{"formula": "ZnInGaO₄", "sg": "R3m, #160", "case": "substitutional Ta impurity at the Zn site (Ta_{Zn}), ordered structure, +3 charge state", "xc": "PBEsol (partly with r²SCAN force constants) + T-matrix", "remark": "not checked against measurements; the defect's scattering is probably a little low; a charged defect's resonance can depend on the cell's size; the real, disordered material conducts heat much less well", "lowest resonant phonon-scattering frequency (sharp or broad, from the scattering phase shifts) [THz]": 1.9}
{"formula": "zinc-blende GaP", "sg": "F-43m", "case": "interstitial F, charge -1", "xc": "r²SCAN + T-matrix", "remark": "not checked against measurements; the defect's scattering is probably a little low; a charged defect's resonance can depend on the cell's size", "lowest resonant phonon-scattering frequency (sharp or broad, from the scattering phase shifts) [THz]": 2.3}
{"formula": "wurtzite BeO", "sg": "P63mc", "case": "Cr on Be's site, charge -1, 5 unpaired electrons", "xc": "HSE06 (partly with r²SCAN force constants) + T-matrix", "remark": "not checked against measurements; the defect's scattering is probably a little low; a charged defect's resonance can depend on the cell's size; leaves out scattering by the defect's spin or reorientation", "lowest resonant phonon-scattering frequency (sharp or broad, from the scattering phase shifts) [THz]": 3.9}
{"formula": "BN", "sg": "F-43m, #216", "case": "substitutional Ga impurity at the B site (Ga_{B}), charge-neutral", "xc": "PBEsol (partly with r²SCAN force constants) + T-matrix", "remark": "not checked against measurements", "lowest resonant phonon-scattering frequency (sharp or broad, from the scattering phase shifts) [THz]": 7.2}
{"formula": "beta-Si3N4", "sg": "P63/m", "case": "P on Si's site, charge -1, P relaxed off the site, like an interstitial beside a vacancy", "xc": "r²SCAN + T-matrix", "remark": "not checked against measurements; the defect's scattering is probably a little low; a charged defect's resonance can depend on the cell's size; this method makes the pure crystal's conductivity far too high", "lowest resonant phonon-scattering frequency (sharp or broad, from the scattering phase shifts) [THz]": 5.4}
{"formula": "α-Al₂O₃", "sg": "R-3c, #167", "case": "substitutional Sb impurity at the Al site (Sb_{Al}), q = +2", "xc": "r²SCAN + T-matrix", "remark": "not checked against measurements; the defect's scattering is probably a little low; a charged defect's resonance can depend on the cell's size", "lowest resonant phonon-scattering frequency (sharp or broad, from the scattering phase shifts) [THz]": 5.3}
{"formula": "m-HfO₂", "case": "substitutional C impurity at the Hf site (C_{Hf}), q = -4, C displaced from the lattice site on relaxation, similar to a vacancy–interstitial complex", "xc": "r²SCAN + T-matrix", "remark": "not checked against measurements; the defect's scattering is probably a little low; a charged defect's resonance can depend on the cell's size; the host's anharmonic force constants fit less well than usual", "lowest resonant phonon-scattering frequency (sharp or broad, from the scattering phase shifts) [THz]": 3.0}
{"formula": "cubic BAs", "case": "substitutional F impurity at the As site (F_{As}), -1 charge state, spin 1/2, F relaxed off-center", "xc": "r²SCAN + T-matrix", "remark": "not checked against measurements; leaves out scattering by the defect's spin or reorientation", "lowest resonant phonon-scattering frequency (sharp or broad, from the scattering phase shifts) [THz]": 3.6}
{"formula": "zinc-blende GaAs", "sg": "F-43m, #216", "case": "interstitial Zn atom (Znᵢ), q = +2", "xc": "PBEsol (partly with r²SCAN force constants) + T-matrix", "remark": "not checked against measurements; the defect's scattering is probably a little low; a charged defect's resonance can depend on the cell's size", "lowest resonant phonon-scattering frequency (sharp or broad, from the scattering phase shifts) [THz]": 3.2}
{"formula": "zinc-blende InP", "sg": "F-43m", "case": "Au on In's site, neutral, 2 unpaired electrons", "xc": "r²SCAN + T-matrix", "remark": "not checked against measurements; leaves out scattering by the defect's spin or reorientation; sensitive to a small gap between the defect's levels", "lowest resonant phonon-scattering frequency (sharp or broad, from the scattering phase shifts) [THz]": 0.91}
{"formula": "MgO", "sg": "Fm-3m, #225", "case": "substitutional Zn impurity at the Mg site (Zn_{Mg}), charge-neutral", "xc": "r²SCAN + T-matrix", "remark": "not checked against measurements", "lowest resonant phonon-scattering frequency (sharp or broad, from the scattering phase shifts) [THz]": 5.1}
{"formula": "AlSb", "sg": "F-43m, #216", "case": "substitutional C impurity at the Al site (C_{Al}), q = +1", "xc": "r²SCAN + T-matrix", "remark": "not checked against measurements; the defect's scattering is probably a little low; a charged defect's resonance can depend on the cell's size", "lowest resonant phonon-scattering frequency (sharp or broad, from the scattering phase shifts) [THz]": 3.1}